Calculated properties

Task: estimate the ωB97M-V without VV10//ωB97X-D3(BJ) result for gaseous CF3O (name: trifluoromethoxy radical).
Answer: electric dipole moment 0.02 D

Q: What does LAK on r2SCAN geometries give for 4H-SiC (space group P6₃mc) in which Sb replaces 6.25% of the Si atoms (3.0×10²¹ cm⁻³) (periodically repeated neutral dopants, k site coordinated by 4 C, r2SCAN lattice constants of the pristine host, site symmetry 3m, no SOC) (remark: the same calculation in HSE06 missed its lab check; another form is close in energy, and other methods may prefer it)?
A: The optical effective mass of electrons m*_opt is 0.532 m0 and the ħω_p is 2.80 eV.

Q: What does r2SCAN give for the three-layer twin on (111) in GaN (#216) (interface pair recurring every 55 Å) (remark: not checked against measurements; a shift away from the gap comes only from the repetition)?
A: The calculated BGN is 0.019 eV, the VBM shift relative to the perfect crystal is 0.029 eV and the CBM shift relative to the perfect crystal is 0.011 eV.

Task: estimate the r2SCAN result for BaPd2Sb2 (#129) (at the r2SCAN equilibrium geometry).
Answer: average Fermi velocity 5.84 ×10⁵ m/s

Task: estimate the rev-vdW-DF2//r2SCAN+rVV10 result for the reaction O-H* + MoO2Cl2 → O-MoO2Cl* + HCl (first ligand exchange) on hydroxylated anatase TiO2(001) with 4.7 terminal OH/nm² (surface cell area 1.28 nm²) (remark: not checked against measurements).
Answer: reaction energy from separated reactants to separated products -0.07 eV, overall reaction energy at the best site found, separated reactants to separated products -0.32 eV, reaction energy from separated reactants to adsorbed products, before desorption -0.54 eV and desorption energy E_des (gaseous product) 0.47 eV

Task: estimate the PBEsol result for the band of the O-H stretch of weakly hydrogen-bonded OH bonded to two Al (3 modes per cell) at the reacting site after the step O-H* + MoCl5 → O-MoCl4* + HCl on hydroxylated α-Al2O3(0001), with 15.3 bridging OH per nm² (1.4 nm² cell) (remark: the product may have lower forms).
Answer: average bond length for the stretching mode 0.978 Å

Q: What does ωB97M-V//r2SCAN+rVV10 give for the reaction phenol → OPh* + H* (by O-H scission, opening one of the surface's Si-O bonds) on methylated amorphous SiO2 (a model of SiOCH), with 2.8 Si-CH3 and 1.4 OH per nm² (1.45 nm² cell) (remark: not checked against measurements; one patch of a glass that a learned potential made; the slab may have a lower form)?
A: The reaction energy before product desorption, relative to the separated reactants is -0.92 eV.

Q: What does HSE06 on r2SCAN geometries give for an O atom (bonded to 2 In and 2 Zn; 2.80 Å from the defect) at interstitial H (charge -1; as H on metal; nearest metals Zn at 1.7 Å, Zn at 1.8 Å, In at 2.4 Å, In at 3.2 Å and Ga at 3.2 Å) in amorphous InGaZnO_x (In/Ga/Zn molar ratio 4/2/3) (remark: such values missed their lab check; a learned potential made the glass; usually not the lowest form at this charge; includes a lasting rearrangement of the glass)?
A: The ¹⁷O quadrupole coupling C_Q (eQV_zz/h) is 2.89 MHz.